With r2SCAN meta-GGA, we obtain for ullmannite-type PdSbS an energy of formation of -0.45 eV/atom.
Calculations on Al4TiO8 (space group C2/m) with HSE06 hybrid DFT yield a lattice thermal conductivity along a at 300 K by the Boltzmann equation in HSE06 of 11.16 W/(m K), a lattice thermal conductivity along b at 300 K by the Boltzmann equation in HSE06 of 30.69 W/(m K), a lattice thermal conductivity along c at 300 K by the Boltzmann equation in HSE06 of 14.29 W/(m K), a free path beyond which half of the heat is carried at 300 K by the Boltzmann equation in HSE06 of 34.3 nm, a mean lattice thermal conductivity with one isotope of each element at 300 K by the Boltzmann equation in HSE06 of 19.13 W/(m K) and a share of the heat-carrying phonons' scattering that is by four-phonon collisions at 300 K by the Boltzmann equation in HSE06 of 5.4 %.
Calculations on ZnBe2Te3 (space group Cc) with PBEsol, with the gap widened to HSE06's yield an electronic permittivity with the gap widened to HSE06's of 7.1 and a static permittivity with the gap widened to HSE06's of 8.7.
With the Boltzmann equation for a metal (r²SCAN, scaled by Ziman's formula, with PBEsol's spin-orbit correction), we obtain for TlTh2 (space group I4/mcm, No. 140) a phonon-limited resistivity at 77 K by Ziman's formula in r2SCAN, with any correction for spin-orbit coupling of 13.68 μΩ cm.
Calculations on Cu6ErO8Cl (space group Fm-3m, No. 225) with r²SCAN+U yield a volume of 12.1 Å³/atom.
Calculations on InZnAgSe3(011) surface (space group C2221, No. 20) with r2SCAN meta-GGA yield a surface energy of 0.36 J/m2.
Calculations on CuSm2CsS4 (space group Cmcm, No. 63) with r²SCAN+rVV10 yield an energy of formation of -1.92 eV/atom.
Calculations on AgInTe2 (space group I-42d) (temperature: 300, grain: 20, mass of: Ag, mass: 197.0) with Boltzmann equation in r²SCAN, with Ag's mass set to 197 yield a mean lattice thermal conductivity at 300 K by the Boltzmann equation in r2SCAN, with one element's mass changed of 1.28 W/(m K), a lattice thermal conductivity in its best direction at 300 K by the Boltzmann equation in r2SCAN, with one element's mass changed of 1.36 W/(m K), a lattice thermal conductivity in its worst direction at 300 K by the Boltzmann equation in r2SCAN, with one element's mass changed of 1.24 W/(m K), a ratio of the best direction's lattice thermal conductivity to the worst's at 300 K by the Boltzmann equation in r2SCAN, with one element's mass changed of 1.10, a mean lattice thermal conductivity with one isotope of each element at 300 K by the Boltzmann equation in r2SCAN, with one element's mass changed of 1.29 W/(m K) and a mean width of the phonons, as a share of their frequency, at 300 K by the Boltzmann equation in r2SCAN, with one element's mass changed of 4.16 %.
With AMSET without the carriers' screening of phonons (r²SCAN's bands fitted to HSE06's, with spin-orbit coupling), we obtain for SnSb2Te4 (space group R-3m) a Seebeck coefficient with 10¹⁹ holes per cm³ at 600 K by AMSET of 286 μV/K and a rate at which polar phonons scatter holes in the pure crystal at 600 K of 39.1 per ps.
Calculations on MoZrN2 (space group Pnma, No. 62) with Boltzmann equation in r²SCAN (remark: without scattering by electrons; metallic, and in good metals electrons carry most of the heat; the lattice part leaves out scattering by electrons, so may be too high) yield a ratio of the best direction's lattice thermal conductivity to the worst's at 300 K by the Boltzmann equation in r2SCAN of 1.55, a lattice thermal conductivity in its worst direction at 300 K by the Boltzmann equation in r2SCAN of 12.53 W/(m K) and a mean lattice thermal conductivity in r2SCAN at 300 K of 14.88 W/(m K).
With r2SCAN meta-GGA, we obtain for the (211) surface of SmFe4Al8 (space group I4/mmm) a surface energy of 1.85 J/m2.
Calculations on Cu2LaGe2(103) surface (space group I4/mmm, No. 139) with r2SCAN meta-GGA yield a work function of 3.89 eV.
With r2SCAN meta-GGA, we obtain for Y3MnNi8 (space group R3m) a density of 7.63 g/cm³, an energy above competing phases of 14 meV/atom, a cohesive energy of 4.74 eV/atom and a states at Fermi level of 0.57 per eV per atom.
Calculations on V6CdCu9Rb2O26 (space group Pm, No. 6) with Boltzmann equation in r²SCAN+U yield a share of the lattice thermal conductivity that is tunnelling between modes at 300 K by the Boltzmann equation in r2SCAN+U of 58.54 % and a mean width of the phonons, as a share of their frequency, in r2SCAN+U at 300 K of 7.8 %.
With HSE06 with spin-orbit coupling where it matters, at 300 K, we obtain for ZnSb2F8 (space group P21/c) (carriers: electrons) a density-of-states mass of the electrons in HSE06 of 1.59 mₑ.
With r²SCANh, we obtain for Mg3CuO4 (space group Pm-3m, No. 221) a density of 4.52 g/cm³ and an energy above competing phases of 53 meV/atom.
With r²SCAN, from the Fermi surface, we obtain for Ni6WNb (space group P4/mmm, No. 123) a mean plasma frequency of 4.13 eV.
With r²SCAN+rVV10, we obtain for Cd3Mg2TeS4 (space group I-4m2, No. 119) a bulk modulus of 57 GPa.
With phonons alone in r²SCAN, at 300 K, we obtain for InSc8S4 (space group I4/m, No. 87) a mean free path of electrons at 300 K in r2SCAN of 8.4 nm.
Calculations on the (110) surface of ZnInAlO4 (space group Cmcm) with r2SCAN meta-GGA yield a surface energy of 1.16 J/m2.
With r²SCAN, Reuss's bound at 300 K, we obtain for SnBe2SiP4 (space group I-4, No. 82) a Reuss bulk modulus at 300 K by r2SCAN of 85.5 GPa.
With r2SCAN meta-GGA, we obtain for the (110) surface of CuMg2AlSe4 (space group I-42m) a surface energy of 0.51 J/m2.
With r2SCAN meta-GGA, we obtain for Al5As3S3 (space group Pmm2, No. 25) a shear modulus of 30 GPa and a Young's modulus of 75 GPa.
Calculations on In3ScS6 (space group R3, No. 146) with r2SCAN meta-GGA (remark: without LO-TO splitting) yield a top optical phonon of 337 cm-1.